Computed values

ωB97M-V//ωB97X-D3(BJ) predicts that gaseous Fe(C2H4)(CO)4 (name: tetracarbonyl(ethylene)iron) has a weight of Fe-centered 3d orbitals in the vertical-ionization hole orbital of 56 %, a weight of C-centered 2p orbitals in the vertical-ionization hole orbital of 29 %, a weight of O-centered 2p orbitals in the vertical-ionization hole orbital of 9 % and an rms radius of the hole orbital for vertical ionization of 1.6 Å.
rev-vdW-DF2 predicts that the fragmentation of adsorbed Al(CH3)BrCl into AlBrCl and CH3 adspecies on Al-terminated Al3Ta(110) (remark: this method missed its lab check; the saddle has no imaginary mode on a rigid slab) has an activation energy (E_a) relative to the adsorbed reactant state of 0.79 eV and an apparent activation barrier, referenced to the gas-phase reactant of -1.26 eV.
r2SCAN-D4//ωB97X-D3(BJ) predicts that the gas-phase dissociation TiF4(NHMe2) → TiF4 + HNMe2 (remark: not checked against measurements) has a bond strength (BDE, 0 K) of 0.97 eV.
In the lab, the (320) surface of W (Im-3m) shows a work function of 4.4 eV ((320) face). RPBE on rescaled PBEsol geometries gives the (320) surface of W in Im-3m (vicinal to (110), no surface reconstruction) (remark: not checked against measurements) a work function Φ of 4.3 eV.
r2SCAN with half a core hole gives an O atom (of a hydroxyl; neighbours Ga at 2.15 Å (which has 5 O), In at 2.16 Å (5 O); H at 0.967 Å; 0.97 Å from the defect) at interstitial H (charge +1; as a hydroxyl; nearest metals Ga at 2.6 Å, In at 2.6 Å, In at 2.6 Å, In at 3.0 Å and Zn at 3.2 Å) in amorphous In-Ga-Zn-O (In:Ga:Zn = 3:1:1) (broadened by 1 eV, energy scale aligned to the experimental peak of ZnO) (remark: not checked against measurements; a learned potential made the glass) an O K-edge absorption cross section at the 1st of 4 peaks of 0.87 Mb, a cross section at the 2nd of 4 maxima in the O K-edge NEXAFS of 1.10 Mb, an O K-edge XAS peak height (absolute cross section, 3rd of 4 peaks) of 0.99 Mb and a cross section at the 4th of 4 maxima in the O K-edge XANES of 0.46 Mb.
ωB97M-V//ωB97X-D3(BJ) predicts that the appearance of Cl⁺ from gaseous Si(SiH3)Cl under electron impact (co-products: Si(SiH3) + 2 e⁻) (remark: not checked against measurements) has an E_th (thermochemical, 0 K) of 17.39 eV.
DD-RSH-CAM predicts that the Y_{Si} defect in α-Si3N4 (6c site, 4-fold coordinated by nitrogen, average site–N distance 1.74 Å) (remark: the carriers may be the host's own; a charge may not be stable; this method missed its lab check) has a most positive thermodynamically stable charge state of 3 e.
ωB97M-V//ωB97X-D3(BJ) gives the gas-phase dissociation Co(OH)2⁻ → Co(OH) + OH⁻ (remark: not checked against measurements; spin-contaminated) a dissociation energy at 0 K of 3.83 eV.